Simulation summary

rhombohedral intermetallic Ru3Ir2Co2 (space group R-3m) was studied in r²SCAN, where its magnetic moment equals 0.57 μB per atom.
orthorhombic intermetallic TiMo2Co (space group Imm2) (90° spin spiral) was studied in GGA-PBEsol, where its magnetic moment equals 0.00 μB per atom.